With r2SCAN+rVV10, we obtain for monolayer MoS₂ with 5.7 O per nm² adsorbed (simulation cell with a 1.40 nm² cross-section parallel to the surface) (remark: a rebuilt layer, which a real surface needn't reach) an avg. Bader partial charge, added O on 1 S of -1.36 e and a mean O-S bond length for added O bonded to 1 S of 1.429 Å.
With ωB97M-V//ωB97X-D3(BJ), we obtain for the gas-phase dissociative ionization e⁻ + BOI → BI + O⁺ + 2 e⁻ (remark: not checked against measurements; unsure, as CCSD(T) disagrees) a thermochemical onset at 0 K of 22.32 eV.
Calculations on thermal ALD of Mo on Mo(110) from Mo(N(CH3)2)4, then O2, then H2 (doses: 10 Pa for 2 s then 100 Pa for 10 s then 100 Pa for 10 s, with 5 s purges) with a mean-field microkinetic model on RPBE//rev-vdW-DF2 (worse than guessing on published processes) (remark: this model missed its lab check; the model has no sink for the precursor's carbon, so any that stays limits growth; saturation is unsure, as dense layers rebuild the surface; no growth of Mo; that may be false, as this functional puts deposition too far uphill) yield a net growth per cycle (GPC) of Mo at 400 °C of 0.00 atoms/nm².
Calculations on the etch step (*Ge)2(*GeH)GeH + H2O(g) → (*Ge)2GeH(OH) + *GeH2 (H2O breaking the Ge-Ge dimer bond) on (100) germanium with a 2×1 dimer reconstruction and every dimer atom singly H-terminated (computational cell spanning 1.28 nm² in the surface plane) with HSE06-D3(BJ)//r2SCAN+rVV10 (remark: r2SCAN+rVV10 missed its lab check on barriers) yield an energy barrier from the adsorbed reactants to the transition state of 1.35 eV, a relative TS energy (separated reactants = 0) of 1.17 eV, a backward barrier of 1.04 eV and a largest energy rise from any state to a later one on the reaction profile (overall barrier) of 1.35 eV.
With r2SCAN+rVV10, we obtain for the reaction O-[C3H9Si]* + ZnEt2 → O-ZnEt* + [C3H9Si]Et (ZnEt2 = diethylzinc) at a full inhibitor layer of (dimethylamino)trimethylsilane (bound by SiMe3(NMe2) + H* → SiC3H9* + C2H7N; 2.8 per nm²), less one molecule per cell, on amorphous SiO2 with 4.1 OH per nm² (1.45 nm² cell) (remark: one patch of a glass that a learned potential made; the slab has a lower form) a Bader atomic charge of the O atom taking part in the reaction, at the transition state of -1.62 e, a Bader atomic charge of the Si atom taking part in the reaction, at the transition state of 2.89 e, a Bader atomic charge of the Zn atom taking part in the reaction, at the transition state of 1.01 e and a Bader atomic charge of the C atom taking part in the reaction, at the transition state of -0.53 e.
Calculations on the reaction Si-CH3 + H2 → Si-H + CH4 of one molecule with one Si-CH3 bond in porous carbon-doped oxide (SiCOH) with a methyl-to-silicon ratio of 2:3 (Si₂₇C₁₈O₄₅H₅₄ supercell) (a single 1.84 Å bond, picked for its low TS energy, between the attacked Si (bound to 3 O, 1 C) and the leaving C (bound to 3 H, 1 Si, angles to the bond 109°, 111°, 112°)) with rev-vdW-DF2 on r2SCAN+rVV10 geometries (remark: the same calculation in r2SCAN+rVV10 missed its lab check on reaction energies; the glass is a bond-switching model) yield a reaction energy (relative to the gas-phase molecule and pristine glass, by-product in the gas phase, negative if exothermic) of -0.02 eV.
Calculations on a free pair of neutral calcium and xenon atoms (lowest-energy spin-unrestricted solution found) with scalar-relativistic r2SCAN (remark: spin-contaminated, so the true ground state's may differ) yield a net number of unpaired electrons at 0.3 Å of 2 and a net number of unpaired electrons at 1.3 Å of 0.00.
Calculations on the reaction RhF6(g) + 5 SiH2I2(g) → RhSi(s) + 3/2 SiF4(g) + 5/2 SiI4(g) + 5 H2(g) with rev-vdW-DF2 (remark: this method missed its lab check, putting depositions too far uphill) yield an electronic contribution to the reaction energy of -16.80 eV, a Gibbs free energy of reaction at 200 °C and 1 bar partial pressure of each gas of -17.97 eV, a Gibbs free energy of reaction at 300 °C and 1 bar partial pressure of each gas of -18.18 eV and a Gibbs free energy of reaction at 400 °C and 1 bar partial pressure of each gas of -18.41 eV.